First-principles data

DFT (r2SCAN) run on Zr3NiGe3 (C2/m) finished: elastic constant (C46) = 2.3 GPa
DFT (r2SCAN) run on ZnCr5Se8 (F-43m) (remark: elastically unstable) finished: elastic constant (C11) = 72.0 GPa, elastic constant (C12) = 78.8 GPa, elastic constant (C44) = 27.7 GPa
r2SCAN+rVV10 run on GeHfTe (P4/nmm) finished: elastic constant (C11) = 184 GPa, elastic constant (C12) = 45.8 GPa, elastic constant (C13) = 25.4 GPa, elastic constant (C33) = 35.8 GPa, elastic constant (C44) = 32.1 GPa, elastic constant (C66) = 81.1 GPa
r2SCAN+rVV10 run on AgCu₂GaTe₄ (I-42m) finished: elastic constant (C11) = 64.0 GPa, elastic constant (C12) = 57.5 GPa, elastic constant (C13) = 52.0 GPa, elastic constant (C33) = 65.7 GPa, elastic constant (C44) = 12.9 GPa, elastic constant (C66) = 22.0 GPa
DFT (r2SCAN) run on Cu₃LaY (Cmcm) finished: elastic constant (C44) = 17.9 GPa, elastic constant (C55) = 21.1 GPa, elastic constant (C66) = 11.7 GPa
DFT (r2SCAN) run on pyrite-type O₂Rh finished: elastic constant (C11) = 467 GPa, elastic constant (C12) = 195 GPa, elastic constant (C44) = 159 GPa
DFT (r2SCAN) run on CMgSc₂Zr (P4/mmm) finished: elastic constant (C11) = 182 GPa, elastic constant (C12) = 49.1 GPa, elastic constant (C13) = 52.9 GPa, elastic constant (C33) = 224 GPa, elastic constant (C44) = 77.7 GPa, elastic constant (C66) = 75.3 GPa
r2SCAN+rVV10 run on AuLa₄PS₂ (P2/m) finished: elastic constant (C44) = 44.8 GPa, elastic constant (C55) = 38.1 GPa, elastic constant (C66) = 34.2 GPa, elastic constant (C15) = -13.5 GPa, elastic constant (C25) = 10.5 GPa, elastic constant (C35) = 0.4 GPa
DFT (r2SCAN) run on Sc4Mg3Co2 (P2/m) finished: elastic constant (C46) = -6.0 GPa
DFT (r2SCAN) run on Co₂NbNi (P4/mmm) finished: elastic constant (C11) = 376 GPa, elastic constant (C12) = 159 GPa, elastic constant (C13) = 176 GPa, elastic constant (C33) = 336 GPa, elastic constant (C44) = 162 GPa, elastic constant (C66) = 154 GPa
DFT (r2SCAN) run on CuSiP2 (I-42d) finished: elastic constant (C11) = 108 GPa, elastic constant (C12) = 108 GPa, elastic constant (C13) = 86.4 GPa, elastic constant (C33) = 140 GPa, elastic constant (C44) = 28.4 GPa, elastic constant (C66) = 57.3 GPa
DFT (r2SCAN) run on AlMo₅V₆ (Immm) finished: elastic constant (C44) = 59.4 GPa, elastic constant (C55) = 109 GPa, elastic constant (C66) = 58.4 GPa